DFT results

TaVB3 (No. 63) by DFT (r2SCAN) => ΔE_f -0.77 eV per atom
ZrWRe (Imma) by DFT (r2SCAN) => ΔE_f -0.29 eV per atom
CaBi (C2/m) by DFT (r2SCAN) => ΔE_f -0.86 eV per atom
rhombohedral LaAlO3 (R-3c) by DFT (PBEsol) => ΔE_f -3.40 eV per atom [measured: formation enthalpy = -3588 kJ/mol for La2Al2O6 (298 K)]